Simulation summary

Within r2SCAN+rVV10, Pca21-phase HfO2 in which Si fills adjacent cation planes normal to b in turn, on 6.25% of the cation sites (Hf30Si2O64 supercell, cell shape and volume relaxed to zero stress) (remark: not checked against measurements; uncertain, as one strain is very soft) is found to have a Hill-averaged bulk modulus of 203 GPa and a Hill average of the shear modulus, μ_H of 91 GPa. Within r2SCAN+rVV10, the reaction O-H* + SiMe2(NMe2)2 → O-SiMe2(NMe2)* + HNMe2 (SiMe2(NMe2)2 = bis(dimethylamino)dimethylsilane) on disordered RuO2 on Ru(0001) with an OH density of 3.8 nm⁻² (ruthenium native-oxide model) (slab cell with a surface area of 1.57 nm²) (remark: one patch of a glass that a learned potential made) is found to have a final-state (FS) bond length of the new Si–O bond of 1.68 angstrom. Within HSE06 on r2SCAN geometries, an intrinsic-type stacking fault lying on (111) in substitutionally disordered ZB-In0.25Al0.75P (no solute enrichment or depletion) (remark: the same calculation in r2SCAN missed its lab check) is found to have a γ_SF of 17.4 mJ/m². Within transition-state theory on optB88-vdW//r2SCAN+rVV10, the reaction Si3H8 → SiH(SiH3)2* + H* (opening one of the surface's Si-O bonds) on a-SiO2 in the dried state (surface concentration of free OH: 1.4/nm²) with Si sites that are strained and exposed (at a gas pressure of 10 Pa, in a 1.45 nm² simulation cell) (remark: r2SCAN+rVV10 missed its lab check on sticking probabilities; one patch of a glass that a learned potential made; the product can fall back, so it assumes a further step that takes 1 s; the slab has a lower form) is found to have a log10(r_net / s⁻¹) per site at 150 °C, competing reactions neglected of 0.3, a log10(r_net / s⁻¹) per site at 250 °C, competing reactions neglected of 0.0, a log10(r_net / s⁻¹) per site at 350 °C, competing reactions neglected of -0.3 and a log10(r_net / s⁻¹) per site at 450 °C, competing reactions neglected of -1.6. the gas-phase reaction [PbH2]2 → 2 PbH2 was studied in a collision-limit estimate on CCSD(T)//PBE0-D3(BJ) (remark: not checked against measurements), where its log10 of the upper limit to the high-pressure-limit rate constant (s⁻¹) at 200 °C equals 2.2, its log10 of the upper limit to the high-pressure-limit rate constant (s⁻¹) at 300 °C equals 4.7 and its log10 of the upper limit to the high-pressure-limit rate constant (s⁻¹) at 400 °C equals 6.5. the gas-phase dissociation B(OMe)3 → B(OMe)2 + OCH3 was studied in B2GP-PLYP-D3(BJ)//ωB97X-D3(BJ) (remark: not checked against measurements), where its bond dissociation energy (BDE) at 0 K equals 5.72 eV. the gas-phase reaction BHF2 → BF + HF was studied in transition-state theory on ωB97M(2)//PBE0-D3(BJ) with Lindemann falloff (remark: the same calculation in ωB97M-V missed its lab check on main-group rates), where its log10(k/s⁻¹) at 300 °C and 100 Pa N2 equals -26.8. the reaction Ru(cymene)(tmm)(g) + 28 N2O(g) → Ru(s) + 14 CO2(g) + 10 H2(g) + 28 N2(g) (cymene: p-cymene, tmm: trimethylenemethane) was studied in optB88-vdW//rev-vdW-DF2 (remark: this method missed its lab check, putting depositions too far uphill), where its reaction energy without zero-point or thermal corrections equals -65.03 eV, its reaction free energy at 200 °C with each gas at 1 bar equals -83.35 eV, its reaction free energy at 300 °C with each gas at 1 bar equals -86.53 eV and its reaction free energy at 400 °C with each gas at 1 bar equals -89.79 eV. Within PBEsol, CaTiO3 perovskite with 1 Ti on Ca sites and 1 calcium vacancy per 8 f.u. (lowest arrangement found, stress-free, space group Pmm2, pseudocubic axes a ≤ b ≤ c, single domain at 0 K and fixed strain) (remark: the same calculation in r2SCAN+rVV10 missed its lab check; a very soft mode makes the permittivity uncertain along one axis; the cell is polar, so this may be a frozen ferroelectric's response; r2SCAN+rVV10 overestimates undoped CaTiO3's permittivity) is found to have a Tr(ε_static)/3 of 115, a static ε_r (E ∥ a) of 196, a static permittivity ε_b of 118 and a zero-frequency relative permittivity for E ∥ c of 29.9. Within harmonic transition-state theory on r2SCAN+rVV10//rev-vdW-DF2, scission of CH3I* into CH3* and I* on the (011) face of IrSi terminated by Si (axes b < a < c) (remark: the same calculation in rev-vdW-DF2 missed its lab check on barriers) is found to have a log10(k_1/s⁻¹), forward step, T = 200 °C of 7.6, a log10(k_1/s⁻¹), forward step, T = 300 °C of 8.4, a log10(k_1/s⁻¹), forward step, T = 400 °C of 9.0, a lg(k_rev/s⁻¹) at 300 °C, site-normalised, unit coverages of -8.3 and a base-10 logarithm of the reactive sticking coefficient at 300 °C of -0.9. Within optB88-vdW//rev-vdW-DF2, the reaction Rh(cod)Cp(g) + 13/4 chd(g) → Rh(s) + 65/12 C6H6(g) + 21/4 H2(g) (chd: 1,3-cyclohexadiene, cod: 1,5-cyclooctadiene) (remark: this method missed its lab check, putting depositions too far uphill) is found to have a reaction energy without zero-point or thermal corrections of -1.05 eV, a reaction free energy at 200 °C with each gas at 1 bar of -6.01 eV, a reaction free energy at 300 °C with each gas at 1 bar of -6.81 eV and a reaction free energy at 400 °C with each gas at 1 bar of -7.63 eV. Within HSE06-D3//r2SCAN+rVV10, Ti(NMe2)4 adsorbed on Si(100)-(2×1), with one NH2 and one H on each dimer, and every NH2 on the same side of the row (coverage 0.85 per nm², intact) (remark: not checked against measurements) is found to have an adsorption energy, defined as E(adsorbate/surface) − E(surface) − E(free adsorbate) of -0.74 eV. Within HSE06 on r2SCAN geometries, a Zn atom (neighbours O at 1.94, 1.97, 1.99 and 2.16 Å; H at 1.77 Å; nearest metal Zn at 2.69 Å; 1.77 Å from the defect) at interstitial H (charge 0; as H on metal; nearest metals Zn at 1.8 Å, Zn at 1.8 Å, Zn at 2.6 Å, Zn at 2.7 Å and Zn at 3.1 Å) in amorphous Ga-Zn mixed oxide with a molar Ga-to-Zn ratio of 1:5 (remark: a learned potential made the glass; the structure isn't a minimum in HSE06; the isotropic part lacks core polarization; this form is never the stable one in HSE06) is found to have a contact hyperfine coupling to the Zn-67 nucleus of -61.1 MHz, a smallest-magnitude principal value of the ⁶⁷Zn hyperfine tensor of -44.7 MHz, a principal ⁶⁷Zn hyperfine coupling constant of intermediate magnitude of -66.2 MHz and a principal ⁶⁷Zn HFCC (largest in magnitude) of -72.6 MHz. Within RPBE ΔSCF on r2SCAN+rVV10 geometries, a surface Ti atom (bonded to 5 N, and to F of the adsorbate; 0.2 Å above the adsorbate-free surface's top heavy atom; one of 3 alike) beside reacted ClF3 (split into Cl (on Ti) and 3 × F (on Ti)) on clean TiN(100) (0.86 nm⁻² coverage) (remark: its lab check passed, but had no case like this; its calibration, in a metal, may not carry over; other products may be lower) is found to have a Ti 2p3/2 core-electron binding energy (CEBE) from E_F on a scale anchored to one measured line of 455.65 eV. gaseous IrCp(OH2) (name: aqua(cyclopentadienyl)iridium) was studied in ωB97M-V//ωB97X-D3(BJ) (remark: a ground state's spin is unsure; spin-contaminated), where its ΔE for relaxation of the anion from the neutral geometry to a weakly bound fragment complex equals -0.45 eV. Within r2SCAN, P substituting for C (PC) in 4H-SiC in P63mc, hexagonal (minimum-energy configuration at every charge state) (remark: not checked against measurements) is found to have a ΔV_rel (q = +1, E_F = E_V) of 11.8 Å3, a relaxation volume of the defect with charge +1, electron chemical potential at the CBM of 12.2 Å3, a dE_f/dε_∥ ((001) biaxial strain, tension positive, charge state +1, E_F = E_VBM) of -338 meV/% and a dE_f/dε (uniaxial stress ∥ [100], tensile ε > 0, q = +1, E_F = E_VBM) of -135 meV/%. Within PBE0-D3(BJ)//ωB97X-D3(BJ), the gas-phase dissociative electron attachment e⁻ + Ag(MeCp) → Ag⁻ + MeCp (remark: not checked against measurements) is found to have a thermochemical threshold E_th(0 K) of 0.21 eV. Within PBEsol, Mg2Ir5GeB2 in P4/mbm, tetragonal (cell and coordinates from the r²SCAN meta-GGA) is found to have a product of bulk resistivity and electron mean free path for current along a, with constant mean free path of 35.9 ×10⁻¹⁶ Ω m², a ρ₀λ product along c (constant mean free path approximation) of 17.0 ×10⁻¹⁶ Ω m² and a ρ_0λ from the directionally averaged conductivity in the constant-mean-free-path approximation of 26.2 ×10⁻¹⁶ Ω m². the aqueous half-reaction [CrO3(OH)]⁻ + 2 H2O + 3 H⁺ + 3 e⁻ ⇌ [Cr(OH)4(H2O)2]⁻ was studied in ωB97M-V/SMD//B3LYP-D4 with no outer waters (remark: this method missed its lab check; the method's mean absolute error on like measurements is 0.49 V), where its standard potential E° vs. SHE equals 1.04 V. The reaction Mo(CO)6 → Mo(CO)5* + CO at a full inhibitor layer of butylamine (bound by BuNH2 + OH* → C4H10N* + H2O; 3.6 per nm²) on amorphous Al2O3 with 7.2 OH per nm² (1.11 nm² cell) was studied in optB88-vdW//r2SCAN+rVV10 (remark: not checked against measurements; one patch of a glass that a learned potential made; the slab has a lower form), where its reaction energy with the products still adsorbed, referenced to the separated reactants equals 0.52 eV. Within PBE0-D3(BJ)//ωB97X-D3(BJ), gaseous HfCpF2 (name: (cyclopentadienyl)difluorohafnium) (remark: not checked against measurements) is found to have an IE_v of 6.88 eV, an adiabatic ionisation potential (AIP) of 6.74 eV, an electron affinity at the fixed neutral geometry of 0.36 eV, an electron affinity E(optimized neutral) − E(optimized anion) of 0.43 eV and a first VDE of the corresponding monoanion of 0.48 eV. Within ωB97X-D3(BJ), the reactant complex of the gas-phase abstraction Pt(acac)2 + H → Pt(CH3C(O)CHC(CH2)O)(acac) + H2 (doublet; acac: acetylacetonate) is found to have an entropy minus the summed entropies of the isolated reactants, all at 1 bar and 298 K of -91.2 J/(mol K), an additional inter-reactant Pt–H bond distance of 1.77 angstrom, a Mayer bond order (MBO) of the additional Pt–H bond linking the reactants of 0.69, a Hirshfeld fragment charge (first reactant) of 0.14 e and an excess of spin-up over spin-down electrons on the first reactant's atoms of 0.59. The reaction N-H* + hexyne → N-(hexyne·H)* (hexyne = 3-hexyne) on β-Si3N4(0001) with 6.0 OH and 6.0 NH per nm² (1.50 nm² cell) was studied in ωB97M-V//r2SCAN+rVV10 (remark: r2SCAN+rVV10 missed its lab check on barriers; a higher saddle may lie on the way; an unconfirmed saddle; the slab has a lower form), where its activation barrier from the adsorbed state equals 4.09 eV and its E_TS − E(separated reactants) equals 3.40 eV. Within r2SCAN+rVV10, the reaction Ta-O + H2 → Ta-H + H-O of one molecule with one Ta-O bond in Ta2O5 in non-crystalline form (one representative site, d(Ta–O) = 2.02 Å, ∠Ta–O–Ta = 167°, attacked Ta bound to 6 O, leaving O to 2 Ta) (remark: a learned potential made the glass; other bonds change too; reducing the cations instead may be far more favourable; the attacked bond doesn't fully break) is found to have a ZPE correction to the reaction energy (from the gas-phase molecule and pristine glass) of 0.25 eV.